Calculated properties

We ran PET-OMat-S (machine-learned potential) on TlI (Cmcm, orthorhombic) (remark: doubtful: it includes the strain energy of another functional's geometry) and found that its formation energy is -0.76 eV per atom. In the lab, it shows a formation enthalpy of -124.2 kJ/mol (298 K).
We ran DFT-PBE on a (001) slab of Zn$_2$Te$_3$O$_8$ (C2/c, monoclinic) (5.8 Å thick layer) and found that its theoretical E$_g$ (direct) is 3.304 eV.
When the (11-20) surface of InGa2As2Sb (P3m1) (8.5 Å film) is calculated with DFT (LDA), the VBM depth below vacuum is 5.00 eV.
When a free-standing 2D crystal of In$_2$Ga$_2$Te$_3$Se is calculated with DFT-HSE06, the theoretical VBM–CBM gap is 2.36 eV.
When a (0001) thin film of Bi (thickness: approx. 8 Å) is calculated with PBE+SOC, the density of states within about 0.2 eV of the Fermi energy is 0.190 states/eV per atom.
When CaZn$_5$ (P6/mmm, hexagonal) is calculated with DFT-PBEsol, the lattice constant a is 5.293 Å and the cell length c is 4.145 Å. Experimentally, CaZn5 (P6/mmm) has a = 5.371 Å (D2d).
We ran DFT-PBEsol on a neutral vacant Sn site in hexagonal Ti$_3$Sn (24-site supercell) and found that its mean radial displacement of the defect's first coordination shell (positive outward) is -0.012 Å and its largest displacement magnitude among host-lattice atoms is 0.039 Å.
We ran DFT-PBE on a neutral Ru vacancy (site 1 of 4) in WMoRu6 (Amm2) (under -4.5% of biaxial strain in the (11-20) plane, 32-atom cell) and found that its mean radial displacement of the defect's first coordination shell (positive outward) is -0.049 Å and its largest displacement magnitude among host-lattice atoms is 0.176 Å.
When CaCdF$_4$ (Pmmn, orthorhombic) is calculated with PBEsol+D3, the lowest zone-center optical phonon frequency (negative if imaginary) is 93.52 cm-1.
We ran DFT-r2SCAN on chalcopyrite AgInSe$_2$ (I$\bar{4}$2d, tetragonal) and found that its lattice constant a is 6.151 Å, its cell length c is 11.87 Å, its crystal density is 5.627 g/cm^3, its ⟨d$_{NN}$⟩ is 2.621 Å and its shortest nearest-neighbor distance is 2.609 Å. When it is measured, a = 6.102, c = 11.69 Å (chalcopyrite, 298 K) and the density is 5.82 g/cm³ (chalcopyrite, 298 K).
When a (11$\bar{2}$0) slab of AlBN$_2$ (R3m, rhombohedral) (8.5 Å thick layer) is calculated with DFT-PBEsol, the theoretical VBM–CBM gap is 2.39 eV.
We ran SevenNet-l3i5 (machine-learned potential) on a sheet of Ta3Se5S (remark: doubtful: the cell and its end members may not have kept one structure) and found that its mixing enthalpy ΔH$_{mix}$ with respect to TaS$_2$ and TaSe$_2$ in the same 2D structure is -1.933 meV/atom.